According to r²SCAN+rVV10, an Cu self-adatom at a close-packed step on Cu(100), In impurities filling alternate edge positions (remark: this method missed its lab check on barriers; the adatom is metastable, as it's lower once it enters or rearranges the surface; it may sink or react before it hops; a lower route may have been missed; the added element's arrangement is assumed) has an interlayer hopping barrier E_a, upper step edge → lower terrace of 0.722 eV.
According to r²SCAN+rVV10, a single Rh adatom at an A-type step on Rh(111) with Cu in every other edge site (remark: this method missed its lab check on barriers; the program warned about an electronic state; the slab's magnetism may be an artefact; the added element's arrangement is assumed) has an interlayer hopping barrier E_a, upper step edge → lower terrace of 0.820 eV and an activation energy for step descent via the exchange mechanism, starting at the upper edge of 0.254 eV.